r2SCAN meta-GGA run on La2CTe [R-3m] finished: formation energy per atom = -0.98 eV per atom
r2SCAN+rVV10 run on monoclinic K2SnS2 [P2_1/m, No. 11] finished: magnetic moment = 0.00 μ_B/atom